Computed values

Formula; Space group; System; Theory; Remark; Result
hexagonal TiB2; -; ruthenium atom occupying a titanium lattice site (Ru_Ti), 1 in 8; r2SCAN meta-GGA; -; "lattice constant a 3.028 Å; lattice constant c 3.208 Å; mean distance from the doped site to its 12 nearest neighbours 2.388 Å; change in volume per atom -0.235 %"
Ru2CoCu2Al5; P4mm; neutral antisite cobalt on the copper sublattice (Co_Cu) (next to 8 Al, 5 Cu and 1 Ru), 40-atom cell; r²SCAN+rVV10; doubtful; "net spin moment of the cell 3.133 μB; largest spin moment on one atom 1.097 μB"
Co6Pd; I4/mmm; (100) surface, 3.8 Å film; r²SCAN+rVV10; -; net moment 1.76 μB/atom
Cu2Zn3; Fdd2; neutral Zn vacancy (site 1 of 2), 30-atom cell; HISS; doubtful; density of states within about 0.4 eV of the Fermi level 0.158 states/eV per atom
Cu3Zn; P63/mmc; -; r2SCAN meta-GGA; doubtful; density of states within about 0.4 eV of the Fermi level 0.245 states/eV per atom
NbVFe2; P4/mmm; neutral Nb vacancy, 32-atom cell, from the pure elements; GGA-PBEsol; doubtful: it relaxed to a cell whose proportions differ from the given one's by over 8%; defect formation energy 2.64 eV
La4AuBr5; C2/m; (010) surface, 4.1 Å film; vdW-DF2; doubtful: it includes the strain energy of another functional's geometry; surface energy 0.56 J/m2
Ca2PN3; Cmce; (001) face, 11.2 Å film; HSE06 hybrid DFT; -; electron affinity 1.25 eV